{"compound": "O vacancy near the interface of amorphous Al2O3 on bixbyite In2O3(001)", "system": "0.0 Å into the bixbyite In2O3 from interface 1, at a site bonded to 1 Al + 2 In", "method": "HSE", "remark": "one site in one model; one charge is only metastable; not converged with the cell's size; this method missed its lab check; includes rebonding", "vertical level above valence band of bixbyite In2O3 (charge +1 to +2) [eV]": 1.00, "relaxation energy after the vertical transition from charge +1 to +2 [eV]": 1.65, "1D configuration coordinate offset ΔQ, charge states +2/+1 [amu^½ Å]": 8.4}